First-principles data

Formula & Symmetry & Case & Method & Remark & Electron effective mass [m_0] \\
\hline
GeSi3 & P3m1 & +1.5% biaxial strain in the (0001) plane & DFT-LDA & doubtful: the gap is so narrow that the bands may be inverted & 0.28 \\